Simulation summary

We ran GGA-PBE on C14 Laves phase Fe2Ti [P63/mmc, no. 194] and found that its crystallographic density Dx is 6.877 g cm⁻³, its mean nearest-neighbor separation is 2.505 Å, its a-axis length is 4.783 Å, its c is 7.777 Å and its average distance from the Fe site to its 6 nearest neighbors is 2.394 Å. Experimentally, it has a = 4.79, c = 7.81 Å (C14).